DFT results

1. second intermediate along the pathway by which H3PO4 breaks the Ga–Sb bond of GaCl2(H2O)-SbH2 (a cluster representing GaSb) in water, 3 further explicit waters, etchant at 1 mol/L, a path on which the metal first binds the new group; at this point: with the bond whole and a new group other than water on the metal: ωB97M-V/SMD//B3LYP-D4 Wiberg bond order between the central Ga and the leaving Sb 0.79, IAO charge on the central Ga atom 0.77 e, q_IAO(leaving Sb) 0.75 e